* gas-phase reaction Zn(C2H5)F → Zn(C2H5) + F: a collision-limit estimate on ωB97M-V//PBE0-D3(BJ) with Lindemann falloff (remark: not checked against measurements) log10 of an upper bound on the rate constant in s⁻¹ at 300 °C, in 100 Pa of N<sub>2</sub> -31.3
* reaction RuO(dmpd)* → Ru(dmpd)* + O* on Ru(10-11), dmpd: 2,4-dimethylpentadienyl: r2SCAN+rVV10//rev-vdW-DF2 (remark: the same calculation in rev-vdW-DF2 missed its lab check) E<sub>a</sub> from the adsorbed reactant 0.20 eV
* a (001) superlattice of rutile TiO2 and HfO2, 2 and 1 cation planes in turn, stress-free, space group P21/c, the ideal rutile cell's axes a ≤ b: PBEsol on r2SCAN+rVV10 geometries (remark: this method missed its lab check; the rutile cell can't hold a distortion that may lower it; functionals give different space groups) optical dielectric constant ε<sub>opt</sub> (E ∥ a) 6.31, high-frequency dielectric constant along b 6.36, ε^∞_cc 7.26
* InGaZnO<sub>4</sub> (P2/m), oxygen–zinc divacancy (V<sub>O</sub>–V<sub>Zn</sub>), Ga and Zn ordered in rows, charge +1, spin 1/2, on the O site with 2 Ga and 2 Zn at a mean 1.99 Å, about C1 symmetry, nucleus: Ga with 4 O at 1.84 to 1.96 Å, 3.84 Å from the atom with the most spin: HSE (remark: the sign means little, as η is near 1) C<sub>Q</sub>(⁶⁹Ga) 20.6 MHz, η 1
* As on Se's site in free-standing monolayer InSe: HSE (remark: not checked against measurements) q = 0 formation energy w.r.t. solid As and solid Se 1.90 eV
* lone Ir adatom on Cl/Si(111) with every first-layer Si atom bearing one Cl: GGA-PBEsol (remark: the same calculation in r2SCAN+rVV10 missed its lab check on metal adatoms; it lies within the top layers, so is no ordinary adatom) adsorption energy referenced to the isolated gas-phase atom (negative if bound) -6.843 eV
* Al/Ta-codoped Hf<sub>0.5</sub>Zr<sub>0.5</sub>O<sub>2</sub> in the antipolar Pbca phase, 3.12 cation% Al and 3.12 cation% Ta, cell and ions relaxed to zero stress, single Hf<sub>15</sub>Zr<sub>15</sub>AlTaO<sub>64</sub> SQS cell: HSE06 on r2SCAN+rVV10 geometries (remark: not checked against measurements) theoretical E<sub>g</sub> (counting any defect levels) 5.3 eV
* removal of one chlorine atom from an isolated CrO<sub>2</sub>Cl molecule to leave CrO<sub>2</sub>: ωB97M-V//ωB97X-D3(BJ) (remark: not checked against measurements; the double hybrid and the other functionals disagree) bond strength (BDE, 0 K) 3.47 eV
* Rh_n (n = 3) on O-precovered W(110) (½ ML O in threefold hollows, 2×1 periodicity), lowest energy found, reactions with the surface allowed: GGA-PBEsol (remark: the same calculation in r2SCAN+rVV10 missed its lab check; it reacts with the surface, and a lower structure may well be missing) E<sub>b</sub>/n relative to isolated adatoms (positive = attractive) 0.62 eV, ΔE per atom relative to bulk metal 0.14 eV, E<sub>bind</sub> per atom, free-atom reference (positive = stable) 6.54 eV
* amorphous In-Ga-Zn oxide (In:Ga:Zn = 5:1:3), In atom (bonded to 6 O; 3.67 Å from the defect) at interstitial H (charge -1; as H on metal; nearest metals In at 2.0 Å, In at 2.0 Å, Zn at 2.4 Å, Zn at 2.8 Å and In at 3.6 Å): LAK on r2SCAN geometries (remark: such values missed their lab check, which had only other elements; a learned potential made the glass; usually not the lowest form at this charge) ¹¹⁵In quadrupole coupling C_Q (eQV_zz/h) -63 MHz
* gaseous HfF2(NMe2), name: (dimethylamido)difluorohafnium: ωB97M-V//ωB97X-D3(BJ) (remark: not checked against measurements) vertical ionization energy 7.04 eV, IE_ad 6.81 eV, EA_v 0.69 eV, adiabatic EA 0.73 eV, VDE (anion) 0.79 eV
* Cl substituting for Cu at the coincidence interface of Al-terminated θ-CuAl2(001) with TiN(001), one solute per 0.72 nm² of interface, lattice-matched at 1:4 surface cells with a 0° twist, mismatch strain of 0.3% and 0.3% taken up by TiN: RPBE (remark: not checked against measurements; an idealized interface, with no sites tried inside the TiN; the solute relaxes over 1 Å off that site) E<sub>seg</sub>,min (from a substitutional site in bulk CuAl<sub>2</sub>, negative if bound) -1.03 eV
* Mo<sub>3</sub>Al (Pm-3n), substrate-free layer, 0.68 nm thick, parallel to the (100) plane, 5-layer slab, Al/Mo-terminated on both sides: RPBE on rescaled r2SCAN geometries (remark: not checked against measurements) energy per atom relative to the bulk crystal at 0 K (excess atoms referenced to Al metal) 0.669 eV atom⁻¹, surface energy per nominal area at 0 K (excess atoms referenced to Al metal) 2.37 J m-2
* bare AlN(10-10) surface, O atom (in C3H7O; bonded to C, and to Al of the surface) of reacted iPrOH (split into C3H7O (on Al) and H (on N)), coverage 1.08 × 10¹⁴ cm⁻²: r2SCAN+rVV10 (remark: other products may be lower) bond length d(O-C) 1.40 Å, length of the O-Al bond to the substrate 1.72 Å, z coordinate relative to the highest non-hydrogen atom of the slab without adsorbate 1.8 Å
* TiRuSi (Ima2), r²SCAN meta-GGA geometry, axes labelled b, a, c from longest to shortest: r2SCAN + SOC + Boltzmann transport with a constant mean free path (remark: not checked against measurements) relative resistivity change in a transverse magnetic field (orbital effect, averaged over three axes, B times mean free path of 100 T nm) 1.6 %, relative resistivity change in a transverse magnetic field (orbital effect, averaged over three axes, B times mean free path of 1000 T nm) 40 %, relative resistivity change from orbital motion in a longitudinal magnetic field, averaged over three axes at Bℓ = 100 T nm 0.59 %, relative resistivity change from orbital motion in a longitudinal magnetic field, averaged over three axes at Bℓ = 1000 T nm 13 %
* non-crystalline In–Ga–Zn oxide with [In]:[Ga]:[Zn] = 1:3:2, Ga atom (bonded to 4 O at 1.81 to 1.93 Å), pristine structure from quench run 3: r2SCAN with semicore states (remark: such values missed their lab check; a learned potential made the glass) ⁷¹Ga quadrupolar coupling constant C_Q 22.2 MHz